Simulation summary

Compound; System; Method; Remark; Result
Si0.5Ge0.5(100)-2×1 with 1 ML of Cl (one on every dimer atom); "Si atom (in C6H16NSi; bonded to 2 H and N, and to Cl of the surface) of reacted SiH3(NiPr2) (split into C6H16ClNSi (with Cl from the slab, with no bond to the surface) and H (on Ge)), coverage 0.82 per nm²"; r²SCAN ΔSCF on r²SCAN+rVV10 geometries; "not checked against measurements; one random arrangement of the alloy; other products may be lower"; "Si 2p3/2 core-level shift with respect to gaseous SiH3(NiPr2) (its Si bound to 3 H and N) -0.03 eV; silicon 2p3/2 initial-state core-level shift relative to Si bonded to 3 H and N in gaseous SiH3(NiPr2) 1.38 eV; Si 2p3/2 CLS final-state contribution (ref. Si bonded to 3 H and N, gaseous SiH3(NiPr2)) -1.41 eV"
surface-fluorinated monoclinic HfO2(001) bearing 7.6 bridging fluorine atoms per square nanometer; "Si atom (in H6NSi2; bonded to 3 H and N; one of 2 alike) of reacted trisilylamine (split into H6NSi2 (on Hf) and SiH3 (on O)), coverage 0.95 per nm²"; PBEsol ΔSCF on r²SCAN+rVV10 geometries; "not checked against measurements; one of several forms of this termination; the surface is metastable, as it has a lower form; other products may be lower"; Si 2p3/2 core-level shift with respect to gaseous SiH3(NSi2H6) (its Si bound to 3 H and N) -0.96 eV
ZrO2(-111) (monoclinic, clean surface); "Si atom (in Cl3Si; bonded to 3 Cl, and to Zr of the surface) of the adsorbed product of the step SiCl3* → SiCl2* + Cl* (earlier: Si2Cl6 dissociates at its bond to SiCl3; SiCl3 = trichlorosilyl), coverage 0.75 per nm²"; r²SCAN ΔSCF on r²SCAN+rVV10 geometries; "not checked against measurements; the product may have lower forms"; "ΔEB(Si 2p3/2) relative to Si coordinated by 3 Cl and one Si in Si2Cl6 gas -2.79 eV; ΔBE_initial-state(Si 2p3/2) vs. Si bonded to 3 Cl and Si in Si2Cl6(g) -1.71 eV; Si 2p3/2 final-state shift vs. Si with 3 Cl and one Si as nearest neighbors in Si2Cl6 vapor -1.08 eV"
hydroxylated α-Al2O3(0001) termination with 15.3 μ-OH/nm²; "Si atom (in a molecule with no bond to the surface; bonded to N and 3 C; one of 2 alike) of intact adsorbed SiMe3(NHSiMe3), coverage 0.73 per nm²"; r²SCAN ΔSCF on r²SCAN+rVV10 geometries; not checked against measurements; "core-level Si 2p3/2 binding-energy shift relative to Si bonded to N and 3 C in gaseous SiMe3(NHSiMe3) -0.96 eV; initial-state part of the Si 2p3/2 shift (relative to Si bonded to N and 3 C in gaseous SiMe3(NHSiMe3)) -0.24 eV; final-state (screening) part of the Si 2p3/2 shift (relative to Si bonded to N and 3 C in gaseous SiMe3(NHSiMe3)) -0.72 eV"
clean (010) face of orthorhombic NiSi (Pnma, shortest axis b); Si atom (bonded to 4 I, and to Si of the surface) of intact adsorbed SiI4, coverage 0.89 per nm²; PBEsol ΔSCF on r²SCAN+rVV10 geometries; "not checked against measurements; the thin slab distorts; the surface is metastable, as it has a lower form; partly dissociated, with a bond stretched by over 18%; at best metastable, as a reacted form is lower"; Si 2p3/2 BE shift from Si with 4 bonded I neighbors in SiI4 vapor (WF of the adsorbate-free surface added) -3.12 eV
bare MgO(100); Si atom (bonded to 3 H and N, and to O of the surface) of intact adsorbed SiH3(NMe2), coverage 0.71 per nm²; PBEsol ΔSCF on r²SCAN+rVV10 geometries; not checked against measurements; core-level Si 2p3/2 binding-energy shift (relative to Si bonded to 3 H and N in gaseous SiH3(NMe2)) -1.42 eV
clean GaAs(110) slab; "Si atom (in Cl5Si2; bonded to 3 Cl and Si) of reacted Si2Cl6 (split into Cl5Si2 (on As) and Cl (on Ga)), coverage 0.74 per nm²"; PBEsol ΔSCF on r²SCAN+rVV10 geometries; "not checked against measurements; other products may be lower"; ΔEB(Si 2p3/2) relative to Si coordinated by 3 Cl and one Si in Si2Cl6 gas -1.38 eV
hydroxylated anatase TiO2(001), with 4.7 terminal OH per nm²; "Si atom (in C7H20NSi, which has no bond to the surface; bonded to 3 C and N) of reacted SiMe3(NEt2) (turned into C7H20NSi (with H from the slab, with no bond to the surface)), coverage 0.78 per nm²"; PBEsol ΔSCF on r²SCAN+rVV10 geometries; "not checked against measurements; the real surface's full reconstruction is left out; other products may be lower"; core-level Si 2p3/2 binding-energy shift (relative to Si bonded to N and 3 C in gaseous SiMe3(NEt2)) 1.45 eV
adsorbate-free Pt (111) facet; "Si atom (in C3H9Si; bonded to 3 C, and to Pt of the surface) of the adsorbed product of the step SiHMe3 → SiMe3* + H*, coverage 0.94 per nm²"; PBEsol ΔSCF on r²SCAN+rVV10 geometries; "not checked against measurements; the program warned about the relaxation's electronic state; the product may have lower forms"; core-level Si 2p3/2 binding-energy shift (relative to Si bonded to H and 3 C in gaseous SiHMe3, after adding the adsorbate-free surface's work function) -1.11 eV
unfunctionalized (0001) face of hexagonal La2O3; Si atom (bonded to N and 3 C) of intact adsorbed SiMe3(NMe2), coverage 0.83 per nm²; HSE06 ΔSCF on r²SCAN+rVV10 geometries; "not checked against measurements; a little less sure, as it converged slowly"; binding-energy shift ΔEB of the Si 2p3/2 level from that of Si bound to N and 3 C in gaseous (CH3)3SiN(CH3)2 -0.26 eV
(0001) surface of β-Si3N4 with NH2 and NH coverages of 6.0 and 6.0 nm⁻²; "Si atom (in Cl4Si2; bonded to Cl and Si, and to N of the surface) of the adsorbed product of the step N-Si(SiCl3)Cl2* + H → N-Si(SiCl3)Cl* + HCl (earlier: Si2Cl6 binds at N-H and loses Cl as HCl; SiCl3 = trichlorosilyl), coverage 0.67 per nm²"; HSE06 ΔSCF on r²SCAN+rVV10 geometries; "not checked against measurements; the product may have lower forms; less sure, as electrons probably drifted into a level that the hole pulls down"; ΔEB(Si 2p3/2) relative to Si coordinated by 3 Cl and one Si in Si2Cl6 gas -3.64 eV
adsorbate-free Rh (111) facet; Si atom (bonded to 4 Br) of intact adsorbed SiBr4, coverage 1.01 per nm²; RPBE ΔSCF on r²SCAN+rVV10 geometries; "not checked against measurements; at best metastable, as a reacted form is lower"; Si 2p3/2 BE shift from Si with 4 bonded Br neighbors in SiBr4 vapor (WF of the adsorbate-free surface added) -2.40 eV